formula; symmetry; case; theory; remark; result
In₃AlN₄; No. 8; (111) facet; DFT-r2SCAN; may be polar; surface energy per unit area 1.68 J m-2
Ag₇CuB₂₄O₄₀; No. 1; -; r2SCANh; -; net magnetic moment μ 0.00 Bohr magnetons per atom
Ca₇Sc₁₆SnSe₃₂; No. 12; (221̄) facet; DFT-r2SCAN; -; surface energy per unit area 0.42 J m-2
In₇ZrV₈O₃₂; No. 12; -; DFT-PBEsol; -; "maximum local moment m_max 0.14 μ_B; μ0M 0.02 T; spin polarization ratio at the Fermi energy (absolute value) 54 %; energy gain of the FM state over the most stable alternative spin configuration 7 meV per magnetic atom"
Sr2AlGe3; Pnma; (100) surface; DFT-r2SCAN; -; surface energy per unit area 0.71 J m-2
TaNb₅C₆; No. 12; (131) facet; DFT-r2SCAN; -; molecular NH₃ adsorption energy (DFT, r2SCAN) -0.92 eV
Sr6Si2O; P21/c; -; DFT-r2SCAN; -; bulk modulus B0 29 GPa
NiSi₆₄; No. 166; F interstitial; DFT-r2SCAN; -; "relaxation volume of one F interstitial 8.6 Å³; net cell magnetic moment change ΔM for one added F atom 0.00 μ_B"
rock-salt yttrium monoxide; -; -; DFT-r2SCAN; -; net magnetic moment μ 0.00 Bohr magnetons per atom
Tb₅Se₄; No. 166; -; r2SCAN+rVV10; -; bulk modulus B0 78 GPa
AlGeP; P3m1; -; r2SCAN+rVV10; -; E_form -0.42 eV per atom
Sc₂Hf₃N₄; No. 12; -; DFT-r2SCAN; -; "theoretical density 9.82 g/cm3; ΔE vs. competing phases 79 meV per atom; E_coh per atom 6.96 eV per atom; density of states at the Fermi level 0.34 per eV per atom"
BeGeN₂; No. 33; (010) facet; band alignment in G0W0 (on r2SCAN's bands); -; "ionization energy (G0W0) 7.60 eV; electron affinity from one-shot GW 2.05 eV"
scheelite calcium tungsten oxide; -; -; DFT-HSE06; -; calculated Eg^dir 5.71 eV
Zr₅As₂Te₄; No. 12; -; r2SCAN+rVV10; -; V/N 24.8 Å³ per atom
BiAuO₂; No. 15; -; r2SCAN, of the electrons alone, at long wavelengths; -; "birefringence 0.634; index of refraction (n) 2.538"
Pd3Cu3Ga2; P-4m2; -; DFT-r2SCAN; -; E_form -0.38 eV per atom
Ga7Ta8ReF48; P1; -; DFT-r2SCAN; the magnetic order is undecided; "maximum local moment m_max 3.23 μ_B; μ0M 0.07 T; energy gain of the FM state over the most stable alternative spin configuration 0.0 meV per magnetic atom"
RhSb₁₆Si₁₆Te₄₇; No. 1; (001) facet; r2SCAN+rVV10; -; surface energy per unit area 0.15 J m-2
Ag₁₈RhN₆Se₅O₁₈; No. 1; (100) facet; DFT-r2SCAN; -; surface energy per unit area 0.44 J m-2
TiSeCl; P21/m; (10-2) surface; r2SCAN+rVV10; -; surface energy per unit area 0.25 J m-2
ScZr₂Sb; No. 63; -; r2SCAN+rVV10; -; V/N 23.2 Å³ per atom
Ac6PuO12; R-3; -; DFT-r2SCAN; the magnetic order is undecided; net magnetic moment μ 0.11 Bohr magnetons per atom
HfNbSn; I4/mmm; (001) surface; DFT-r2SCAN; -; work function Φ 3.76 eV